DFT results

crystal; method; nearest-neighbour Co_ads–Si_surf distance [Å]; shortest Co_ads–Co_surf distance [Å]; nearest-neighbour C_ads–Si_surf distance [Å]; nearest-neighbour N_ads–Si_surf distance [Å]; nearest-neighbour Cl_ads–Si_surf distance [Å]; Co–N bond distance in the adsorbate [Å]
Co(CH₃N(CH₂)CH₂CH₂N(CH₃)CH₃)Cl₂ on Si-terminated CoSi₂(111); rev-vdW-DF2; 2.36; 2.65; 1.95; 2.31; 2.23; 2.31